First-principles data

TiSi [Pnma], Al migration by the vacancy mechanism, on Si's site, paired with a vacancy of Si, axes b < c < a / r²SCAN (remark: this method missed its lab check) / activation energy of diffusion at a fixed vacancy concentration 3.09 eV
the reaction Rh(acac)(cod)* → Rh(CH3C(O)CHC(CH2)O)(cod)* + H* on Rh(211) precovered with 1.1 acac per nm², 1.78 nm² cell, acac: acetylacetonate, cod: 1,5-cyclooctadiene / optB88-vdW//rev-vdW-DF2 (remark: the same calculation in rev-vdW-DF2 missed its lab check on clean surfaces' barriers; the clean surface was searched harder than the layer) / transition-state energy relative to that on the clean surface, both referenced to the gas phase -0.11 eV
amorphous In-Zn oxide (In:Zn = 1:5), Zn atom (neighbours O at 1.85, 1.88 and 1.89 Å; nearest metal Zn at 2.88 Å; 2.35 Å from the defect) at an O vacancy (charge +2; the missing O was bonded to 1 In and 2 Zn; nearest metals In at 2.1 Å, Zn at 2.3 Å, Zn at 2.4 Å, Zn at 3.1 Å and Zn at 3.1 Å) / LAK ΔSCF on r2SCAN geometries (remark: not checked against measurements; a learned potential made the glass; without the cell's charged background, about 0.2 eV higher per unit of positive charge) / Zn 2p XPS binding energy shift vs. the mean over Zn atoms in the defect-free film 0.43 eV
freestanding (001)-oriented monoclinic ZrO$_{2}$ (P21/c) thin film with a thickness of 6 cation layers, 2×1 cell, bare, doped with 1 N for O and 1 F for O per 54 Å² cell, dopants in the outermost cation layer / PBEsol on r2SCAN+rVV10 geometries (remark: the same calculation in r2SCAN+rVV10 missed its lab check) / E$_{seg}$ relative to the film center (negative favors segregation) -0.785 eV per N
VSi2 [P6222], O migration by the interstitial mechanism, at the highest saddle for diffusion in three dimensions, O next to 2 Si and 1 V / r²SCAN / net Bader charge of oxygen -1.68 e / oxygen atomic volume V from Bader partitioning 9.1 Å^3
Mo/o-Hf$_{0.5}$Zr$_{0.5}$O$_{2}$/Mo stack in short circuit ((001)-oriented Pca2_1 film, (110)-oriented metal), 8 cation planes thick, ordered alloy, bcc Mo strained to fit the film, abrupt single-domain model, polarization counted from cubic fluorite, with 1/2 O added for each outermost cation at its top interface, at the top electrode / LDA on r2SCAN+rVV10 geometries (remark: the same calculation in r2SCAN+rVV10 missed its lab check; includes any change in the interface's bonding) / electron barrier change ΔΦ$_{n}$ upon polarization switching (away from the electrode minus toward it) -0.19 eV
amorphous-phase Ga$_{2}$O$_{3}$, Ga atom (neighbours O at 1.83, 1.85, 1.86, 1.93 and 2.31 Å; nearest metal Ga at 2.94 Å; 1.93 Å from the defect) at an O vacancy (charge +2; the missing O was bonded to 3 Ga; nearest metals Ga at 1.9 Å, Ga at 2.2 Å, Ga at 2.9 Å, Ga at 3.0 Å and Ga at 3.2 Å) / r2SCAN ΔSCF (remark: not checked against measurements; a learned potential made the glass; includes a lasting rearrangement of the glass; without the cell's charged background, about 0.2 eV higher per unit of positive charge) / Ga 2p XPS binding energy shift vs. the mean over Ga atoms in the defect-free film 0.46 eV
WN [Pm-3m], Pt migration by the interstitial mechanism / RPBE on r2SCAN geometries (remark: not checked against measurements) / E$_{m}$ (3D) 3.79 eV / solution energy at the highest saddle point, relative to bulk Pt 7.78 eV / relative energy of the true interstitial configuration, referenced to the most stable configuration with the atom on a host site 0.58 eV / E$_{m}$ for the direct interstitial mechanism, solute never residing on a host site 3.21 eV
Si$_{22}$C$_{22}$O$_{33}$H$_{66}$ model of organosilicate glass (SiCOH) with a methyl-to-silicon ratio of 1, reaction Si-O + H2S → Si-SH + H-O of one molecule with one Si-O bond, at one 1.65 Å bond picked for a low product, with the attacked Si bonded to 3 O and 1 C, and the leaving O to 2 Si at an angle of 128° to the bond, before the molecule comes / r2SCAN+rVV10 (remark: the glass is a bond-switching model) / net atomic charge on the attacked Si (Bader) 3.14 e / net atomic charge of the leaving O from Bader analysis -1.64 e
hexagonal La$_{2}$O$_{3}$ [P-3m1], Zr$_{\mathrm{La}}$-Hf$_{\mathrm{La}}$ associate, most stable configuration of each charge state / HSE06 (remark: not checked against measurements) / charge-state transition level (0/-1) referenced to the VBM 5.01 eV / ∂(ε(0/-1) − E$_{VBM}$)/∂P -20 meV/GPa / rate of change with pressure of E$_{C}$ − E$_{T}$ for the (0/-1) level 25 meV/GPa
β-Si$_{3}$N$_{4}$, Pd$_{\mathrm{Si}}$ defect, charge -2, spin 1, about Cs symmetry, nucleus: N with 2 Si at 1.62 to 1.64 Å and 1 Pd at 2.03 Å, 2.03 Å from the atom with the most spin, mean of 2 alike / PBEsol on HSE06 geometries / a$_{iso}$(¹⁴N) 3.50 MHz / ¹⁴N dipolar HFCC A$_{dip}$ (A∥ = A$_{iso}$ + 2A_dip) 1.63 MHz / e²Qq/h (¹⁴N) -1.25 MHz / site spin magnetisation (Voronoi-cell integration) 0.118 electrons
H interstitial near the Ge(001) interface with GeO$_{2}$, host a-GeO$_{2}$, depth from interface 1: 5.0 Å, bonded neighbors: 1 O at q = +1, 1 O at q = -1 / HSE06 (remark: one site in one model; the H stays a proton, with its electrons on the stack's own atoms; this method missed its lab check) / isotropic hyperfine coupling constant A$_{iso}$ of the 73Ge nucleus with the most spin density, charge state 0 -856.4 MHz
HfZrO$_{4}$ [P-1], K$_{\mathrm{i}}$ defect, alloy with an ordered atomic arrangement / r2SCAN with HSE06 band edges (remark: a lower state may be missing; the host's gap may be too narrow; the carriers probably lie mostly on the host's atoms) / charge-state transition level (+1/0) referenced to the VBM 4.68 eV / charge-state transition level (+1/0) under the CBM 0.69 eV
P42/nmc tetragonal HfO$_{2}$ containing 6.25% strontium and 12.5% niobium on the metal sites, zero pressure, one Hf$_{26}$Nb$_{4}$Sr$_{2}$O$_{64}$ SQS / r2SCAN+rVV10 (remark: the tetragonal cell is distorted, and is tetragonal only on average) / effective coordination number of Nb 5.3 / average first-shell bond length of Nb 1.964 Å / effective coordination number of Hf 6.3 / average first-shell bond length of Hf 2.120 Å / effective coordination number of Sr 7.8 / average first-shell bond length of Sr 2.438 Å
amorphous indium zinc oxide with an atomic In:Zn ratio of 5:1, O atom (of a hydroxyl; neighbours In at 2.24 Å (which has 6 O), In at 2.37 Å (6 O), In at 2.46 Å (6 O); H at 0.971 Å; 0.97 Å from the defect) at interstitial H (charge +1; as a hydroxyl; nearest metals In at 2.7 Å, Zn at 2.7 Å, In at 2.8 Å, In at 2.9 Å and In at 3.2 Å) / r2SCAN with a full core hole (remark: such values missed their lab check; a learned potential made the glass; includes a lasting rearrangement of the glass) / oxygen K-edge absorption threshold shift ΔE relative to the same atom in the absence of the defect 1.34 eV / change in oxygen K-edge X-ray absorption centroid energy from that of the same atom without the defect 0.89 eV
gas-phase cleavage of Fe(CO)$_{4}$(PF$_{3}$)⁺ into Fe(CO)$_{4}$ and PF$_{3}$ with charge retention on PF$_{3}$ / ωB97M-V//ωB97X-D3(BJ) (remark: not checked against measurements; the double hybrid and the other functionals disagree; a ground state's spin is unsure) / dissociation energy D_0 5.42 eV